First-principles data

Ba1 F4 H2 O2 Te1 (Pmn2_1) by DFT (PBEsol) -> ΘD (elastic) 278.3 K
O4 Ta1 W1 (Cm), neutral W antisite on the Ta site (W_Ta), 36-atom host supercell, chemical potentials taken from the elemental phases by rev-vdW-DF2 (remark: doubtful: it includes the strain energy of another functional's geometry) -> energy of formation 1.02 eV
Cs1 Hg1 Li1 Te2 (I-4m2), Zn replacing Li (Zn_Li), 1 out of 5 by DFT (PBEsol) -> ΔE_sub 1.96 eV
Cd1 O1(0001) surface (P6_3/mmc), d_slab = 11.8 Å by HSE06 hybrid DFT -> ionization potential (IP) 5.87 eV
LaAlGe, (110) film, about 8 Å thick, with Zn for the outermost Al by vdW-DF-cx -> calculated energy band gap 0.00 eV
CdZn2O3 (Cc), (010) surface, 15.1 Å film by r2SCAN meta-GGA -> γ_surf 1.05 J/m^2
Sr2MgAg (P4/mmm) by r2SCAN meta-GGA (remark: doubtful) -> mean Fermi velocity ⟨vF⟩ 4.126 10⁵ m/s
Ag1 Ba2 Sr1(010) surface (Pnma), d_slab = 11.1 Å by BLYP -> average DOS within approximately ±0.2 eV of the Fermi level 0.957 states/eV per atom
LaYNi4Sn2 (P-6m2), (11-20) surface, 10.9 Å film by r2SCAN meta-GGA -> work function φ 3.90 eV
Al1 Co2 Si2 (P-3m1), Pt replacing Al (Pt_Al), 1 out of 6 by SCAN+rVV10 -> average DOS within approximately ±0.4 eV of the Fermi level 0.421 states/eV per atom
Ge2 Nb1(0001) surface (P6_422), d_slab = 9.0 Å by r2SCAN+SOC -> average DOS within approximately ±0.2 eV of the Fermi level 0.785 states/eV per atom
Mo4 V3 (R-3), neutral vacancy on the vanadium sublattice (v_V), 28-atom supercell, Mo-rich conditions by HSE06 hybrid DFT (remark: doubtful: it includes the strain energy of another functional's geometry) -> energy of formation 3.92 eV
C1 Hf1 N2 Ti2 (P-3m1), Zr replacing Hf (Zr_Hf), doped with 25% zirconium by optB88-vdW -> average DOS within approximately ±0.4 eV of the Fermi level 0.342 states/eV per atom
Al3 Ce1 Ni2 (P6/mmm), Sr replacing Ce (Sr_Ce), 1 out of 6 by HSE06 hybrid DFT -> average DOS within approximately ±0.4 eV of the Fermi level 0.560 states/eV per atom
SiGe (R3m), neutral Si vacancy (site 8 of 8), 48-atom cell, Si-rich by PET-MAD-S 1.6 (machine-learned potential) -> energy of formation 2.80 eV
InAl2NAs2 (P3m1) by r2SCAN meta-GGA -> E_form -0.46 eV per atom
Cu2 Ge1 Sn1 Y2(11-20) surface (P3m1), d_slab = 6.5 Å by r2SCAN+SOC -> average DOS within approximately ±0.2 eV of the Fermi level 0.536 states/eV per atom
YZr5Ti6Ir6 (P-1), close pair by vdW-DF2 (remark: doubtful: it includes the strain energy of another functional's geometry) -> binding energy Eb of the defect pair (negative for attraction) -0.068 eV
Fe1 Se2 Tl1 (C2/m) by N12 (remark: not the ground state; doubtful) -> average DOS within approximately ±0.2 eV of the Fermi level 0.694 states/eV per atom
Al6 Ba1 Pt1 (P4/mmm), neutral Al antisite on the Pt site (Al_Pt), 32-atom host supercell, chemical potentials taken from the elemental phases by DFT-LDA (remark: doubtful: it includes the strain energy of another functional's geometry) -> energy of formation 2.76 eV
Ga2 Rh2 Y1(100) surface (P4/nmm), d_slab = 6.3 Å by r2SCAN meta-GGA -> work function φ 4.25 eV
Hf3 Mn2 Pd1 (P4/mmm) by AM05 (remark: doubtful: it includes the strain energy of another functional's geometry) -> E_form -0.36 eV per atom
Ir1 Mg1 Ru1 Sn1 (F-43m) by TPSS -> average DOS within approximately ±0.4 eV of the Fermi level 0.442 states/eV per atom
Au1 Nb3(110) surface (P4/mmm), d_slab = 4.8 Å by r2SCAN+SOC (remark: doubtful) -> average DOS within approximately ±0.2 eV of the Fermi level 1.072 states/eV per atom
Ge1 Hf3 (P1), neutral Hf self-interstitial (Hf_i), 32-site supercell by r2SCAN+SOC -> average DOS within approximately ±0.4 eV of the Fermi level 0.688 states/eV per atom
Ag1 Au2 Mg2 Sc2 Zn1 (P-4m2), neutral Sc antisite on the Ag site (Sc_Ag), 32-atom host supercell, chemical potentials taken from the elemental phases by r2SCAN+SOC (remark: doubtful: it includes the strain energy of another functional's geometry) -> energy of formation 0.79 eV
Mo1 O3 Y1 (Pnma) by HISS (remark: not the ground state) -> magnetization M 0.60 μ_B/atom
S4 Ta3(0001) surface (P6_3/m), d_slab = 8.3 Å by N12 -> work function φ 3.96 eV
Ge1 Nb2 (I4/mcm), Hf replacing Nb (Hf_Nb), 1 out of 16 by r2SCAN+SOC -> average DOS within approximately ±0.4 eV of the Fermi level 0.652 states/eV per atom
Ag2 Ca1 Ge1 S4(100) surface (I222), d_slab = 10.2 Å by HSE06 hybrid DFT -> calculated min. direct gap 1.803 eV
CaMg2La (Fm-3m), Ti substituting for Ca, 1 in 8 by HSE06 hybrid DFT -> ΔE_sub 0.92 eV
Hf1 Zn5 Zr4(110) surface (P4/mmm), d_slab = 9.3 Å by HISS (remark: doubtful: it includes the strain energy of another functional's geometry) -> γ_surf 1.98 J/m^2